First-principles data

## Ba$_{3}$Pt$_{2}$Ga$_{9}$ in Immm
r2SCAN results
lightness in the CIE L*a*b* color space: 79
CIELAB a*: 1
CIELAB b* (+ yellow, − blue): 2
CIELAB chroma: 2

## TaNb$_{2}$C$_{2}$ in Immm
r2SCAN results
lightness in the CIE L*a*b* color space: 77
CIELAB a*: 1
CIELAB b* (+ yellow, − blue): 2
CIELAB chroma: 2

## LaPtIn in Pnma
r2SCAN results
lightness in the CIE L*a*b* color space: 75
CIELAB a*: -1
CIELAB b* (+ yellow, − blue): 1
CIELAB chroma: 1

## Y$_{2}$Pd$_{3}$CuGe$_{4}$ in P$\bar{4}$m2
r2SCAN results
lightness in the CIE L*a*b* color space: 74
CIELAB a*: 8
CIELAB b* (+ yellow, − blue): 6
CIELAB chroma: 10

## SrY$_{3}$Pt$_{8}$ in P3m1
r2SCAN results
lightness in the CIE L*a*b* color space: 78
CIELAB a*: 1
CIELAB b* (+ yellow, − blue): 0.00
CIELAB chroma: 1

## CuTe in P$\bar{3}$m1
r²SCAN+rVV10 results
lightness in the CIE L*a*b* color space: 73
CIELAB a*: -2
CIELAB b* (+ yellow, − blue): 19
CIELAB chroma: 19

## LaAg$_{7}$Al$_{5}$ in Imm2
r2SCAN results
lightness in the CIE L*a*b* color space: 84
CIELAB a*: -1
CIELAB b* (+ yellow, − blue): 4
CIELAB chroma: 4

## Ag$_{3}$InGa$_{2}$ in Pmmn
r2SCAN results
lightness in the CIE L*a*b* color space: 90
CIELAB a*: 0.00
CIELAB b* (+ yellow, − blue): 0.00
CIELAB chroma: 0.00